[MACE-MPA-0 (machine-learned potential)] NbPt₄ (I4/m): elastic modulus C44 = 120.0 GPa, ν_VRH = 0.342, longitudinal wave velocity of the polycrystalline aggregate = 4.539 km s⁻¹, vt (polycrystal) = 2.225 km s⁻¹, elastic Debye temperature θD = 295.1 K
[HSE06] Sn₂GePb₅ (P3m1): elastic modulus C44 = 14.38 GPa, ν_VRH = 0.303, longitudinal wave velocity of the polycrystalline aggregate = 2.736 km s⁻¹, vt (polycrystal) = 1.453 km s⁻¹, elastic Debye temperature θD = 144.5 K
[SG4] Rb₃SeO₄H (P-43m): elastic modulus C44 = 13.00 GPa, ν_VRH = 0.262, longitudinal wave velocity of the polycrystalline aggregate = 3.323 km s⁻¹, vt (polycrystal) = 1.888 km s⁻¹, elastic Debye temperature θD = 222.3 K
[PET-OMat-S (machine-learned potential)] TaWMoN3 (R3): elastic modulus C44 = 150.9 GPa, ν_VRH = 0.289, longitudinal wave velocity of the polycrystalline aggregate = 6.691 km s⁻¹, vt (polycrystal) = 3.646 km s⁻¹, elastic Debye temperature θD = 552.9 K